First-principles data

Formula; Symmetry; System; Functional; Remark; Result
free pair of neutral tellurium and tantalum atoms; -; Te → Ta (at rest), vs. E_lab, classical scattering on the repulsive part of V(r), lowest state found; scalar-relativistic r2SCAN; not checked against measurements; "nuclear stopping cross section per target atom at a projectile energy of 171 eV 474 eV Å²; nuclear stopping cross section per target atom at a projectile energy of 512 eV 913 eV Å²; nuclear stopping cross section per target atom at a projectile energy of 1705 eV 1730 eV Å²; nuclear stopping cross section per target atom at a projectile energy of 5116 eV 2920 eV Å²"
H adatom on Ru(0001) already carrying 1.3 C6H6 species/nm²; -; slab cell with a surface area of 1.59 nm²; r2SCAN+rVV10//rev-vdW-DF2; the same calculation in rev-vdW-DF2 missed its lab check on clean surfaces; formation energy E_f with respect to gaseous H2 -0.74 eV
clean W(110) surface; -; "Si2Cl6 adsorbed on a full inhibitor layer of aniline (bound by aniline → C6H6N* + ½ H2; 2.0 per nm²), less one molecule per cell,, in-plane cell area 1.48 nm²"; optB88-vdW//r2SCAN+rVV10; "not checked against measurements; a better pose may have been missed"; molecular adsorption energy, E(surface + molecule) − E(surface) − E(molecule) -0.87 eV
solid Mo(C4H6F3O)4O (C4H6F3O has SMILES CC(C)([O-])C(F)(F)F); -; molecular crystal, space group P-1, hypothetical packing copied from the W analogue; rev-vdW-DF2; this method missed its lab check on differences between like compounds; ΔZPE of sublimation -2.6 kJ mol⁻¹
2H-MoS2; P63/mmc; K on Mo's site; G0W0@r2SCAN + r2SCAN+rVV10 relaxation energies; "not converged with the cell's size; a lower state may be missing; not checked against measurements"; (2-/-) CTL above the VBM 0.67 eV
OH-terminated a-SiO2, 4.1 OH/nm²; -; etch step (*O)3Si(OH) + HF(g) → (*O)3SiF + H2O(g) (HF replacing OH), one Si at the site coordinated before the step to O at 1.59, 1.61, 1.64 and 1.65 Å, 1.45 nm² simulation cell; transition-state theory on r2SCAN+rVV10; "this method missed its lab check on barriers; a lower path may exist; one patch of a glass that a learned potential made; one site of one small amorphous model; the surface is metastable, as it has a lower form"; "common logarithm of the reaction frequency per free site in s⁻¹ at 250 °C, gas supplied at 1 Torr -4.7; common logarithm of the reaction frequency per free site in s⁻¹ at 600 °C, gas supplied at 1 Torr -1.9; common logarithm of the elementary-step rate constant in s⁻¹ at 25 °C, referenced to the adsorbed state -11.4; common logarithm of the elementary-step rate constant in s⁻¹ at 250 °C, referenced to the adsorbed state -1.0; common logarithm of the elementary-step rate constant in s⁻¹ at 600 °C, referenced to the adsorbed state 4.5"
electron-induced loss of a singly charged chlorine cation from gas-phase CCl2Br leaving neutral CClBr and 2 free electrons; -; -; CCSD(T)//ωB97X-D3(BJ); not checked against measurements; thermodynamic threshold energy at 0 K 15.70 eV
AlN; P63mc; Mg on Al's site at the threading mixed (a+c) dislocation, Burgers vector 1/3⟨11-23⟩, line along [0001], glide plane (1-100), lowest core structure found, one defect per 10.0 Å of line; DFT (r2SCAN); "this method missed its lab check in Si; may not be converged with the cell's size"; "defect–dislocation interaction energy at defect charge q = -1, with attraction counted as positive 1.25 eV; defect–dislocation interaction energy at defect charge q = 0, with attraction counted as positive 2.28 eV"
reaction hfac* → CHC(CF3)O* + CF3CO* on Ir(211); -; hfac: hexafluoroacetylacetonate; RPBE//rev-vdW-DF2; -; Ea from the adsorbed reactant 0.59 eV
CF4 adsorbed on Rh(111); -; -; optB88-vdW//rev-vdW-DF2; the same calculation in rev-vdW-DF2 missed its lab check; "adsorption energy E_ads (negative = bound) -0.23 eV; ΔE_form with HF, CH4 and H2 gases as the energy reference 2.23 eV"
CsCl-type RuSi(110) slab with Ru/Si termination and a CN adsorbate layer; -; slab cell with a surface area of 0.97 nm²; rev-vdW-DF2; "the surface itself rearranges; at best metastable in rev-vdW-DF2"; "work function at an adsorbate density of 12.3 nm⁻² 9.24 eV; average QTAIM (Bader) charge per adsorbate at 12.3 nm⁻² -0.69 e"
zinc blende AlN with O on 6.25% of the anion sites and compensating vacancies on 2.08% of the cation sites; -; stress-free, Al47N45O3 cell; r2SCAN+rVV10; -; crystal volume per cation-sublattice site 20.74 Å3
aqueous [Sn(C2H8N2)(H2O)2]²⁺; -; "distorted seesaw, singlet, ligand bound by 2 amine N; ligand, in any protonation state: ethylenediamine"; B3LYP-D4/C-PCM with no outer waters; -; "O–H distance for the bond involving the most positive hydrogen atom 0.972 Å; zero-point energy 429.1 kJ mol⁻¹; CN_Sn 4"
gas-phase oxidative addition Ru(cymene) + H2O → RuH(cymene)(OH); -; cymene: p-cymene; ωB97X-D3(BJ); -; "d(O–H) of the broken bond in the product 2.49 Å; MBO of the broken O–H bond in the product 0.00; length of the new ruthenium–oxygen bond in the reaction product 1.92 Å; Mayer bond order between the newly bonded Ru and O atoms in the product 0.92; length of the new ruthenium–hydrogen bond in the reaction product 1.62 Å; Mayer bond order between the newly bonded Ru and H atoms in the product 0.93"
am-InGaZnO4; -; "O atom (bonded to 2 In and 1 Ga; 3.87 Å from the defect) at an O vacancy holding two H (charge +2; as one H on metal and a hydroxyl; the missing O was bonded to 2 In, 1 Ga and 1 Zn; nearest metals Ga at 2.0 Å, In at 2.2 Å, Zn at 2.5 Å, In at 2.5 Å and Zn at 3.2 Å)"; LAK on r2SCAN geometries; "such values missed their lab check; a learned potential made the glass"; oxygen-17 quadrupolar coupling C_Q 4.17 MHz
CH3NH* dissociation into CH3* and NH* on the Co/Si-terminated CoSi(100) surface; -; -; RPBE//rev-vdW-DF2; -; Ea from the adsorbed reactant 1.94 eV
freestanding rutile-type TiO2 (P42/mnm) nanosheet with (101) faces and a thickness of 6 cation layers; -; 2×1 slab, +2 O (as peroxide) per surface per 50 Å² cell; one-shot HSE06 on r2SCAN+rVV10 orbitals and geometries; "not checked against measurements; the k-mesh can miss a band edge"; mean ionization potential (IP) of the top and bottom surfaces 8.01 eV
gas-phase reaction Si(CH3)3(OCH(CH2N(CH3)2)(CH3)) → Si(CH3)3(OCH(CH2NCH3)(CH3)) + CH3; -; -; a collision-limit estimate on PBE0-D3(BJ) with Lindemann falloff; not checked against measurements; log10(k_max / s⁻¹) at 300 °C in 100 Pa N2, with k_max an upper bound on the rate constant -8.6
wurtzite AlN with 25% Zn and 25% Si on the cation sublattice; -; no applied stress, one quasirandom Al24Zn12Si12N48 supercell, single-domain homogeneous reversal by way of the h-BN-type structure; DFT (LDA); not checked against measurements; "energy barrier for polarization reversal 354.7 meV per formula unit; energy offset of the reversed-polarization state from the starting state, without dopant migration 9.7 meV per formula unit; switched charge density along c divided by two (Ps) 141.6 μC/cm2"
cubic AlNi; Pm-3m; Zn-for-Al substitution (Zn_{Al}); DFT (r2SCAN); -; "q_Bader(Zn) 0.15 e; Zn magnetic moment 0.0 Bohr magnetons; relaxation volume ΔV_rel -0.3 Å3; d_min(Zn-Ni) 2.50 Å; d_min(Zn-Al) 2.85 Å"
CH3C(C)CH3(ads) → CH3C(C)CH2(ads) + H(ads) on Si-terminated TaSi2(10-12); -; -; harmonic transition-state theory on rev-vdW-DF2; "this method missed its lab check on barriers; the surface itself rearranges"; log10 kb (s⁻¹ per site, unit coverages) at 300 °C 4.8
the gas-phase ion-pair formation e⁻ + CBr3I → CBr3⁺ + I⁻ + e⁻; -; -; PBE0-D3(BJ)//ωB97X-D3(BJ); not checked against measurements; thermodynamic threshold energy at 0 K 6.42 eV
a free-standing (100) film of 4 cation layers cut from monoclinic (P21/c) ZrO2; -; bare; r2SCAN+rVV10; not checked against measurements; "average nearest-neighbour bond length in cation plane 1 counted inwards from the surface (mean of upper and lower faces) 2.085 Å; average nearest-neighbour bond length in cation plane 2 counted inwards from the surface (mean of upper and lower faces) 2.140 Å"
oxygen vacancy (V_O) in amorphous indium zinc oxide with In:Zn = 1:3; -; 153-atom supercell, sample 4; hybrid DFT (HSE06); "a learned potential made the glass; not checked against measurements; the RPA puts such levels lower in energy"; trap depth below EC of the (+2/0) level, with the energetically preferred site taken for each charge -0.26 eV